Computed values

| Compound | Space group | Case | Theory | Result |
|---|---|---|---|---|
| 4H-SiC | No. 186 | F–Sc complex (FC–ScSi), 4H polytype, charge -1, spin 1/2, on the hexagonal site of Si and the quasi-cubic site of C, about Cs symmetry, nucleus: Si with 4 C at 1.84 to 1.89 Å, 5.16 Å from the atom with the most spin, mean of 2 alike | r2SCAN on HSE06 geometries | net spin on the atom (in its Voronoi cell) 0.007 electrons |
| monoclinic Ga2O3 | - | Fe–S complex (FeGa–SO), charge 0, spin 5/2, on the O site with 3 Ga at a mean 1.91 Å and the Ga site with 6 O at a mean 2.00 Å, about C1 symmetry, nucleus: Fe with 5 O at 1.94 to 2.15 Å and 1 S at 2.31 Å, part of the defect and with the most spin | HSE06 hybrid DFT | net spin on the atom (in its Voronoi cell) 4.247 electrons; net s spin on the atom (in its PAW sphere) 0.013 electrons; net p spin on the atom (in its PAW sphere) 0.020 electrons; net d spin on the atom (in its PAW sphere) 4.172 electrons |
| ordered Hf0.5Zr0.5O2 | No. 7 | Co substituting for Hf (CoHf), polar orthorhombic phase, Hf and Zr in alternate (001) planes, charge -3, spin 1, about C1 symmetry, nucleus: Zr with 7 O at 1.97 to 2.29 Å, 3.15 Å from the atom with the most spin | r2SCAN on HSE06 geometries | net spin on the atom (in its Voronoi cell) -0.039 electrons |
| GaN | - | Re substituting for Ga (ReGa), charge +1, spin 1/2, about Cs symmetry, nucleus: N with 1 Re at 1.93 Å and 3 Ga at 1.98 to 2.00 Å, 1.93 Å from the atom with the most spin, mean of 2 alike | r2SCAN on HSE06 geometries | net spin on the atom (in its Voronoi cell) 0.054 electrons |